Simulation summary

Ta6Ag3Au (space group Amm2) was studied in r2SCAN, where its mean distance from Ag to its 14 nearest neighbours equals 3.028 Å.